DFT results

Within r²SCAN+rVV10, a H interstitial defect in molybdenite (moly disulfide) (P63/mmc) is found to have a dNN(H–S) at q = 0 of 1.40 Å.